Crystal  Space group  System  Theory  Electron work function [eV]  observed
ordered Hf0.75Ti0.25Se2  -  substitutional Cl on the Se site (site 1 of 4) in a sheet, substituted fraction x = 1/24  DFT (PBEsol)  5.11  -
delta1-MoN (11-20)  -  8.5 Å thin film  DFT-LDA  4.46  MoN (phase not stated): work function 5.33 eV (capacitor top electrode material)
bcc Fe (111)  Im-3m  8.2 Å thin film  DFT-LDA  3.81  work function 4.3 eV (single crystal, (111) face)
TeS3  Im-3m  (111) surface, 8.0 Å film  DFT (PBE)  5.91  -